With HSE06, we obtain for a substitutional Cu impurity at the Li site (13-fold site) in Li2Sb (P31c, #159) (substituted fraction x = 1/36) a calculated gap between filled and empty levels of 0.000 eV.
Calculations on a neutral As vacancy (site 5 of 5) in In2Ga5P2As5 (Imm2) (28-atom cell) with r2SCAN+D3(BJ) yield a calculated gap between filled and empty levels of 0.000 eV.
With PBEsol, we obtain for a substitutional Nb impurity at the W site (next to 6 Te) in ordered WS0.5Te1.5 (P-3m1, #164) (with 8.33% niobium) a calculated gap between filled and empty levels of 0.000 eV.
With AK13, we obtain for a substitutional Sb impurity at the Se site (site 2 of 3) in SrSn4Se5 (C2/m, #12) (substituted fraction x = 1/15) a calculated gap between filled and empty levels of 0.000 eV.
With HSE06, we obtain for a neutral Sr vacancy in SrGe2 (R-3m) (24-atom cell) a calculated gap between filled and empty levels of 0.000 eV.
With HSE06+D3(BJ), we obtain for a neutral I vacancy (site 1 of 2) in NbOBrI2 (C2) (30-atom cell) a calculated gap between filled and empty levels of 1.036 eV and a net spin moment of the cell of 1 μB.
With r2SCAN, we obtain for the neutral F interstitial in Si7CGe6 (R3, #146) (periodic cell with 28 atoms) a calculated gap between filled and empty levels of 0.000 eV.
Calculations on a substitutional Sb impurity at the Se site (next to 3 Hf) in Hf2ZrS4Se2 (P3m1, #156) (substituted fraction x = 1/8) with rVV10 yield a calculated gap between filled and empty levels of 0.000 eV.
With rVV10, we obtain for a neutral Al antisite on the Mg site in Mg2Al2Se3Te2 (P-3m1, #164) (periodic cell with 36 atoms) a calculated gap between filled and empty levels of 0.000 eV.
With HSE06, we obtain for a substitutional Tl impurity at the Cd site (site 1 of 3) in MgCd2Se3 (C2/m, #12) (substituted fraction x = 1/12) a calculated gap between filled and empty levels of 0.000 eV.
Calculations on a neutral Na antisite on the La site (site 1 of 2) in NaLa2NbO6 (R3, #146) (periodic cell with 30 atoms) with DD-r2SCANH yield a calculated gap between filled and empty levels of 3.470 eV, a net spin moment of the cell of 2 μB and a largest spin moment on one atom of 0.633 μB.
Calculations on Si substituting for Ga (site 3 of 6) in Ga6P5Sb (P3m1) (1 in 18) with HSE06 yield a calculated gap between filled and empty levels of 0.000 eV.
Calculations on the neutral Bi vacancy in LaBiO3 (P2_1/c, #14) (periodic cell with 40 atoms) with DD-PBE0 yield a calculated gap between filled and empty levels of 1.481 eV, a net spin moment of the cell of 1 μB and a largest spin moment on one atom of 0.223 μB.
With OFR2, we obtain for a neutral Pb antisite on the Se site (site 2 of 2) in ordered PbS0.625Se0.375 (P-1, #2) (periodic cell with 32 atoms) a calculated gap between filled and empty levels of 0.000 eV.
Calculations on a substitutional vanadium impurity at the Cr site in Cu2CrSe4 (P-42m, #111) (substituted fraction x = 1/4) with rev-vdW-DF2 yield a calculated gap between filled and empty levels of 0.000 eV.
With HSE06, we obtain for a substitutional vanadium impurity at the Mn site in MnPtSe4 (C2/m, #12) (substituted fraction x = 1/6) (remark: not the ground state; doubtful: the moment doesn't fit the electron count, so bands are partly filled on this k-mesh) a calculated gap between filled and empty levels of 0.000 eV, a net spin moment of the cell of 16.75 μB and a largest spin moment on one atom of 3.790 μB.
Calculations on a neutral P vacancy in CsKCd2P2 (P-3m1) (24-atom cell) with TM yield a calculated gap between filled and empty levels of 0.000 eV.
With HSE06, we obtain for a substitutional Au impurity at the Y site (site 4 of 4) in Ba3Y4O9 (R3, #146) (with 25% gold) a calculated gap between filled and empty levels of 2.204 eV, a net spin moment of the cell of 2 μB and a largest spin moment on one atom of 0.923 μB.
Calculations on As substituting for O (6-fold site) in Ba3SrNb2O9 (P-3m1) (1 in 18) with HSE06 yield a calculated gap between filled and empty levels of 0.000 eV.
Calculations on a substitutional vanadium impurity at the Hf site in HfAt4 (P-1, #2) (substituted fraction x = 1/6) with HSE06+D3(BJ) yield a calculated gap between filled and empty levels of 0.045 eV, a net spin moment of the cell of 1 μB and a largest spin moment on one atom of 1.996 μB.
With r2SCAN, we obtain for Sn3Ge2Si3 (Pmm2) a calculated gap between filled and empty levels of 0.000 eV.
With r2SCAN+D3(BJ)-ATM, we obtain for a substitutional Ti impurity at the Ca site in Ca3Bi2Sb (P6_3/mcm, #193) (with 5.56% titanium) a calculated gap between filled and empty levels of 0.000 eV.
Calculations on Co substituting for Ge (6-fold site) in titanite-type CaGe2O5 (C2/c) (1 in 8) with DD-RSH-CAM yield a calculated gap between filled and empty levels of 3.977 eV, a net spin moment of the cell of 1 μB and a largest spin moment on one atom of 1.525 μB.
Calculations on Ga substituting for Hg (site 2 of 2) in CdHg2Se3 (Cc) (1 in 12) with BEEF-vdW yield a calculated gap between filled and empty levels of 0.000 eV.
Calculations on a substitutional Ag impurity at the Hg site (next to 2 Se and 2 Te) in ordered Cd0.6Hg0.4Se0.8Te0.2 (P1, #1) (substituted fraction x = 1/6) with PBEsol+D3(BJ) yield a calculated gap between filled and empty levels of 0.000 eV.
With PBEsol, we obtain for a substitutional P impurity at the Ge site (site 9 of 12) in ordered Sn0.0625Ge0.75Si0.1875 (Pm, #6) (substituted fraction x = 1/24) a calculated gap between filled and empty levels of 0.000 eV.
With HSE06, we obtain for a substitutional Si impurity at the As site (site 2 of 6) in In6AlAs6Sb (Cm, #8) (substituted fraction x = 1/18) (remark: doubtful: the cell isn't fully relaxed) a calculated gap between filled and empty levels of 0.000 eV.
With optB86b-vdW, we obtain for Pb substituting for Sn in rock-salt SnSe (Fm-3m) (1 in 16) a calculated gap between filled and empty levels of 0.000 eV.
With DD-RSH-CAM, we obtain for Cl substituting for O in Ca3BSbO3 (P63/mmc) (1 in 18) a calculated gap between filled and empty levels of 0.000 eV.
Calculations on a substitutional Al impurity at the In site (site 1 of 6) in In6GaAs5Sb2 (Cm, #8) (substituted fraction x = 1/18) with HSE06 yield a calculated gap between filled and empty levels of 0.000 eV.
With r2SCAN, we obtain for the neutral P vacancy (site 4 of 6) in InAl2P3 (P3m1, #156) (periodic cell with 48 atoms) (remark: doubtful: the moment doesn't fit the electron count, so bands are partly filled on this k-mesh) a calculated gap between filled and empty levels of 0.000 eV.
Calculations on In8As7Sb (R3) with MS0 yield a calculated gap between filled and empty levels of 0.032 eV.